wurtzite GaN, iron–nitrogen complex (Fe_Ga–N_i), charge -1, spin 3/2, about Cs symmetry, nucleus: Ga with 4 N at 1.89 to 1.96 Å, 3.19 Å from the atom with the most spin, mean of 2 alike by DD-PBE0 on HSE06 geometries => ⁶⁹Ga quadrupolar coupling constant CQ -14.4 MHz, Voronoi atomic spin population ρ 0.006 electrons